| crystal | symmetry | system | method | result |
|---|---|---|---|---|
| A15 Cr₃Ge | - | Si(Ge), 1-in-8 replacement | vdW-DF-cx | density of states within about 0.4 eV of the Fermi energy 0.757 states/eV per atom |
| W3MoGe2Si6 | C2/m | Al substituting for Ge, 25% Al | DFT-PBEsol | density of states within about 0.4 eV of the Fermi energy 0.203 states/eV per atom |
| TaCaAs₂ | R-3m | La(Ca), 1-in-7 replacement | DFT-HSE06 | density of states within about 0.4 eV of the Fermi energy 0.350 states/eV per atom |
| Co₃Zr₂Si₅ | C2/c | Al(Si) (site 1 of 3), 1-in-20 replacement | DFT-r2SCAN | density of states within about 0.4 eV of the Fermi energy 0.321 states/eV per atom; spin polarization P close to the Fermi level 0.67 %; cell spin magnetic moment 1.273 μB; maximum atom-resolved spin moment 0.483 μB |